Calculated properties

SrCuSb (P63/mmc) by DFT (LDA) => density of states within about 0.2 eV of the Fermi level 0.164 states/eV per atom
Ti₃Pd₅ (P4/mmm), ε_[100] = +2.4%, uniaxial by MS2 => density of states within about 0.2 eV of the Fermi level 0.638 states/eV per atom
SrZrFe₄Ge₄ (C2/m) by SCAN => density of states within about 0.2 eV of the Fermi level 0.502 states/eV per atom, spin polarisation near the Fermi level -13.70 %, largest spin moment on one atom 2.444 μB
CuPt (Pmma) by DFT-HSE06 => density of states within about 0.2 eV of the Fermi level 0.333 states/eV per atom, shear modulus (Hill average) 32.74 GPa, Young's modulus (Hill average) 92.95 GPa, Poisson's ratio (Hill average) 0.419, longitudinal speed of sound in a polycrystal 3.866 km/s, transverse speed of sound in a polycrystal 1.440 km/s
Sn₅Ge₂C₃ (R3m) by DFT-r2SCAN => density of states within about 0.2 eV of the Fermi level 0.193 states/eV per atom
CoPt₂Pd (P4/mmm) by DFT-PBEsol => density of states within about 0.2 eV of the Fermi level 1.095 states/eV per atom, mean Fermi velocity 3.796 10⁵ m/s, spin polarisation near the Fermi level -24.70 %, shear modulus (Hill average) 102.1 GPa, Young's modulus (Hill average) 269.5 GPa, elastic constant C11 435.4 GPa
Zr₅Cu₃ (P4/mmm), ε_biax = +0.5% in the (001) plane by DFT-r2SCAN => density of states within about 0.2 eV of the Fermi level 0.810 states/eV per atom, energy relative to the unstrained cell 0.419 meV/atom, mean in-plane stress, positive in tension 0.634 GPa
Pt₂Cu₃Au₃ (P2/m), ordered P2/m structure with 67% unlike-atom pairs by DFT-PBEsol => density of states within about 0.2 eV of the Fermi level 0.351 states/eV per atom